Calculated properties

* C-doped InAlP2 (P4̅m2), 6.25% C_P, 1.4×10²¹ cm⁻³, ordered alloy, periodic array of neutral dopants, at the undoped r2SCAN lattice, no spin-orbit coupling: LAK on r²SCAN geometries (remark: not checked against measurements) shift of the valence band edge on doping (aligned at the host's cores) 0.112 eV, spectral weight kept by the valence band edge 98 %, share of the valence band edge on C 5.1 %, shift of the conduction band edge on doping (aligned at the host's cores) 0.095 eV, spectral weight kept by the conduction band edge 98 %, share of the conduction band edge on C 2.5 %
* Zn diffusion along the coincidence interface of Cu(111) with Si-terminated 3C-SiC(111), matched at 13:9 surface cells, rotated by 13.9°, SiC strained by -1.4% and -1.4%: PBEsol (remark: the same calculation in r2SCAN missed its lab check; an idealized interface) segregation energy from its most stable site in bulk Cu (negative if bound) 0.00 eV
* zircon-type hafnium silicate, interstitial Ta, with the pure elements as reservoirs: r²SCAN with HSE06 band edges (remark: a lower state may be missing; an unsure finite-size correction; not checked against measurements) formation energy with Fermi level in mid gap 6.00 eV, most stable charge with Fermi level in mid gap 3 e
* monoclinic ZrO2(010) slab contacted on both sides by TiN(001), with a surplus of 5.5 O atoms nm⁻², N atom (bonded to 5 Ti at 2.06 to 2.10 Å; 2.2 Å from the defect's centre; 4.3 Å into the electrode from the electrode's outer plane) at a Ti vacancy (4.3 Å into the electrode from the electrode's outer plane) in a stack: r2SCAN (remark: one small model of the interface) Bader charge of N (ground state) -1.71 e
* Ge(111):H (1 H per top Ge), etch step (*Ge)GeH2Cl + H2O(g) → *GeH + GeH2Cl(OH)(g) (H2O breaking the last Ge-Ge back bond), 1.25 nm² cell: transition-state theory on HSE06-D3(BJ)//r²SCAN+rVV10 with a CCSD(T) cluster correction (remark: r2SCAN+rVV10 missed its lab check on barriers) log10 of the rate of crossing the barrier in s⁻¹ (from the gas at 1 Torr, per free site, 25 °C) -26.3, log10 of the rate of crossing the barrier in s⁻¹ (from the gas at 1 Torr, per free site, 250 °C) -14.2, log10 of the rate of crossing the barrier in s⁻¹ (from the gas at 1 Torr, per free site, 600 °C) -7.7, log10 of the rate constant of crossing the barrier in s⁻¹ (from the adsorbed state, 25 °C) -19.9, log10 of the rate constant of crossing the barrier in s⁻¹ (from the adsorbed state, 250 °C) -6.9
* alpha-quartz SiO2 (space group P3221), Sn on Si's site next to Zr on Si's site, charge +1, spin 1/2, about C1 symmetry, nucleus: Si with 4 O at 1.60 to 1.61 Å, 3.38 Å from the atom with the most spin: DD-PBE0 on HSE06 geometries (remark: the isotropic part lacks core polarization) isotropic ²⁹Si hyperfine coupling a 1.02 MHz, axial ²⁹Si hyperfine coupling b (A∥ = a + 2b) -0.39 MHz
* gas-phase ligand exchange Ir(CH2CHCHCH2)Cp + Al(CH3)3 → Ir(CH2CHCHCH2)(CH3) + Al(CH3)2Cp: CCSD(T)//ωB97X-D3(BJ) (remark: not checked against measurements) reaction enthalpy at 298 K 195.9 kJ/mol
* rhombohedral perovskite LAO, migration of the Cr interstitial, path: the lowest for long-range travel, charge +2: HSE06 (remark: rough, as the host's stress is far from linear; a rival form or path lies close; not checked against measurements) migration volume (positive if pressure raises the barrier) 4.6 Å³
* clean C54-TiSi2(001), F atom (in F4Ta; bonded to Ta; one of 2 alike) of reacted TaF5 (split into F4Ta (on Si and Ti) and F (on Ti)), coverage 0.64 per nm²: r²SCAN+rVV10 (remark: the thin slab distorts; the surface is metastable, as it has a lower form; other products may be lower) bond length F-Ta 1.88 Å, height above the adsorbate-free surface's top heavy atom 3.0 Å
* breaking of the Nb-O bond in a cluster model of Nb2O5, NbO(OH)2-ONbO(OH)2, on reaction with OH⁻ in the aqueous phase, 3 further explicit waters, etchant at 1 mol/L, hydrolysis: ωB97M-V/SMD//B3LYP-D4 (remark: this method missed its lab check; in ωB97M-V/SMD it lies below a neighboring minimum, so is no barrier from that side; includes the metal's uptake of water; the metal may hold too few waters; forms with a further bridge, which can be much lower, were left out) Gibbs energy of the transition state relative to the separated reactants (Nb-O breaks, 25 °C) -58.0 kJ/mol
* reaction AlH(CH3)2* + RuF5* → AlH(CH3)2F* + RuF4* on the Al/Ru-terminated RuAl(110) surface: harmonic transition-state theory on r²SCAN+rVV10//rev-vdW-DF2 (remark: the same calculation in rev-vdW-DF2 missed its lab check on barriers; the energy of spin polarization is rev-vdW-DF2's; close to its periodic image, so may depend on the cell's size; only an estimate, as no saddle converged; the slab's lower magnetic state isn't used) log10 of the backward rate constant in s⁻¹ (300 °C, per site at unit coverages) -2.2
* amorphous In-Zn oxide (In:Zn = 2:1), In atom (bonded to 5 O; to 6 O without the defect; 1.80 Å from the defect) at an O vacancy with one H 3.7 Å away (charge -1; as H on metal; the missing O was bonded to 1 In and 2 Zn; the metals nearest to the vacant site are Zn at 1.7 Å, In at 1.8 Å, Zn at 1.8 Å, Zn at 3.0 Å and In at 3.4 Å): LAK on r²SCAN geometries (remark: such values missed their lab check, which had only other elements; a learned potential made the glass; it may ionize in a larger cell; metals trap two of the electrons, and in HSE06 such forms are almost never as stable as charge +1) quadrupole coupling C_Q of ¹¹⁵In 176 MHz